Q: What does r2SCAN+U give for the (101) surface of Ti2VO6 [P42/mnm] (O-terminated, with V beneath, from the bulk band edges)?
A: The ionization potential is 6.4 eV.

Q: What does r2SCAN meta-GGA give for a random alloy of Co1.5Ni0.5B [I4/mcm]?
A: The mixing energy is 20.4 meV/atom, the interaction parameter is 0.163 eV per shared site, the net spin moment is 0.71 μB/atom, the density is 8.27 g/cm³ and the volume above Vegard's law is 0.3 %.

Task: estimate the r2SCAN with HSE06 band edges result for Cl on the O site (ClO) in α-quartz-type GaAsO4 [P3121] (crystallographic site 6c, frac. coords. [0.1, 0.7, 0.79]).
Answer: transition level above valence band (+1/-1) 4.04 eV and transition level below conduction band (+1/-1) 1.37 eV

Q: What does HSE06 hybrid DFT give for a Mg–Ti defect pair (MgHf–TiHf) in m-HfO2?
A: The binding energy (positive if they attract) (Fermi level at mid-gap) is 0.26 eV and the binding energy (positive if they attract) (between neutral defects) is 0.38 eV.